Calculated properties

Q: What does DFT (r2SCAN) give for a (1 0 1) slab of intermetallic Rh₅Ni₄ [I4/mmm] (film 9.9 angstroms in thickness)?
A: The E_vac − EF is 4.73 eV.

Task: estimate the hybrid DFT (HSE06) result for a (1 1 0) slab of C1 La6 N2 [P1̄] (film 6.2 angstroms in thickness).
Answer: E_vac − EF 2.46 eV

Q: What does hybrid DFT (HSE06) give for a (1 1 0) slab of intermetallic Ti₃Pt₅ [P4/mmm] (film 4.7 angstroms in thickness)?
A: The E_vac − EF is 4.50 eV.

Task: estimate the hybrid DFT (HSE06) result for the (010) surface of Au6In3Sb2 [P21/c] (11.3 Å film).
Answer: E_vac − EF 4.37 eV

Q: What does MVS give for a (1 0 1) slab of scandium indium sulfide (Sc₈InS₄) [I4/m] (film 10.3 angstroms in thickness)?
A: The E_vac − EF is 3.33 eV.

Q: What does DFT-PBEsol give for a (1 1 0) slab of intermetallic TiNbWAl [F4̄3m] (film 6.7 angstroms in thickness)?
A: The E_vac − EF is 4.51 eV.

Task: estimate the DFT-PBEsol result for the (0001) surface of BiAs3 [R-3m] (11.0 Å film) (remark: doubtful).
Answer: E_vac − EF 4.46 eV

Q: What does DFT-PBEsol give for a (1 1 0) slab of intermetallic MnFe₂Ni₃ [C2/m] (film 9.3 angstroms in thickness) (remark: doubtful)?
A: The E_vac − EF is 4.27 eV.

Task: estimate the DFT (r2SCAN) result for a (112̄0) slab of C2 Nb4 P1 Sn1 [P6̄m2] (film 6.5 angstroms in thickness).
Answer: E_vac − EF 4.00 eV

Q: What does r2SCAN+SOC give for a (101̄0) slab of intermetallic BaPt₃ [R3̄m] (film 7.9 angstroms in thickness)?
A: The E_vac − EF is 3.92 eV.

Task: estimate the DFT-PBEsol result for a (1 1 0) slab of intermetallic La₃Ru₂Cu₄ [C2/m] (film 7.8 angstroms in thickness).
Answer: E_vac − EF 3.25 eV

Task: estimate the DFT-PBEsol result for a (112̄0) slab of intermetallic Pt₂PdNi₃ [P3m1] (film 8.0 angstroms in thickness).
Answer: E_vac − EF 4.99 eV

Task: estimate the DFT (r2SCAN) result for a (112̄0) slab of intermetallic CoPd₃ [R3̄m] (film 8.1 angstroms in thickness).
Answer: E_vac − EF 4.59 eV

Q: What does optB88-vdW give for a (0 1 0) slab of intermetallic PdAu₆In₂ [C2/m] (film 8.2 angstroms in thickness)?
A: The E_vac − EF is 5.04 eV.

Task: estimate the TM result for a (1 1 0) slab of intermetallic Mg₃Au₂In [Pmc2₁] (film 4.0 angstroms in thickness).
Answer: E_vac − EF 3.79 eV

Q: What does vdW-DF3-opt2 give for a (010) film of CrRh2 (about 14 Å thick ({10-10} on the underlying hexagonal axes))?
A: The E_vac − EF is 5.29 eV.

Task: estimate the DFT (LDA) result for a (1 1 0) slab of half-Heusler ZrPdGe [F4̄3m] (film 6.5 angstroms in thickness).
Answer: E_vac − EF 4.31 eV

Task: estimate the HISS result for the (100) surface of Ti5In2Sn [I4/mmm] (6.2 Å film).
Answer: E_vac − EF 4.32 eV

Q: What does r2SCAN+D3(BJ)-ATM give for the (100) surface of BaPd2InGe [P4/nmm] (6.7 Å film)?
A: The E_vac − EF is 3.38 eV.

Task: estimate the DFT-PBEsol result for the (001) surface of Ti3Ni [Cmcm] (6.1 Å film).
Answer: E_vac − EF 4.16 eV

Task: estimate the DFT (r2SCAN) result for a (1 0 0) slab of strontium palladium indium silicide (SrPd₂InSi) [P4/nmm] (film 8.7 angstroms in thickness).
Answer: E_vac − EF 3.60 eV

Task: estimate the DFT (LDA) result for a (0 1 0) slab of intermetallic CuInGa₃ [P2₁/m] (film 3.9 angstroms in thickness).
Answer: E_vac − EF 4.45 eV

Task: estimate the hybrid DFT (HSE06) result for a (101̄1) slab of scandium hafnium nitride (Sc₄HfN₄) [R3̄m] (film 11.0 angstroms in thickness).
Answer: E_vac − EF 3.43 eV

Q: What does DFT (r2SCAN) give for a (1 0 0) slab of intermetallic Rh₃Pt₇ [C2/m] (film 20.6 angstroms in thickness)?
A: The E_vac − EF is 4.91 eV.